Calculated properties

LiCu₂TaSeS₃ (Cm) by WC → alloy formation enthalpy from the P4̄2m parent compounds LiCu₂TaSe₄ and LiCu₂TaS₄ -2.840 meV atom⁻¹
LiCu2TaSe2S2 (P2) by WC → alloy formation enthalpy from the P4̄2m parent compounds LiCu₂TaSe₄ and LiCu₂TaS₄ -4.020 meV atom⁻¹